Compound	Symmetry	System	Theory	Remark	Result
(100) tetragonal Co3Ag2Cu2 surface	I4mm	slab thickness = 4.0 Å	BLYP	-	work function φ 3.64 eV
tetragonal CsAgCdTe2	I-4m2	aluminum on the cadmium site (AlCd), substituted fraction x = 1/5	r2SCAN meta-GGA	-	substitution energy 1.19 eV
orthorhombic Zn2Cd2STe3	Cmm2	-	PET-OMat-S (machine-learned potential)	-	polycrystalline shear modulus in the Voigt-Reuss-Hill approximation 17.66 GPa; VRH Young's modulus 46.49 GPa; highest Γ-point phonon frequency of the simulation cell 232.2 1/cm; enthalpy of mixing ΔH_mix from the P-43m end members Cd4STe3 and Zn4STe3 9.981 meV per atom; Poisson's ratio (Voigt–Reuss–Hill average) 0.316; polycrystalline longitudinal sound velocity 3.522 km/s
wurtzite-derived ZnSiN2	-	antimony on the zinc site (SbZn), substituted fraction x = 1/8	HSE06 hybrid DFT	-	calculated largest spacing between adjacent energy levels near the Fermi level 1.303 eV; calculated energy gap between occupied and unoccupied states 1.303 eV; net spin magnetisation per cell 1 μ_B; largest single-site spin moment (m_max) 0.189 μ_B
triclinic RuPt5Ag4Cu4	P1	-	DFT (PBEsol)	-	ΔHf 0.03 eV atom⁻¹
Y3Zn2Al7	R-3m	-	r2SCAN meta-GGA	doubtful	mean density of states in a window of roughly ±0.4 eV centred on EF 0.313 states/eV per atom
triclinic In7P6Sb	P1	germanium on the phosphorus site (GeP) (site 4 of 6), substituted fraction x = 1/12	HSE06 hybrid DFT	-	calculated largest spacing between adjacent energy levels near the Fermi level 0.597 eV; calculated energy gap between occupied and unoccupied states 0.000 eV
tetragonal PbSn4STe4	I4/mmm	-	DFT (PBEsol)	-	cell volume per atom 30.0 Å³/atom